DFT results

At the HSE06 on r2SCAN geometries level, a Zn atom (bonded to 4 O at 1.88 to 2.13 Å) in a-InGaZnO4 at a low density of 4.75 g/cm³ (pristine, quenched model 4) (remark: such values missed their lab check; a learned potential made the glass; the sign means little, as η is near 1) shows a QCC C_Q for Zn-67 of -27.3 MHz.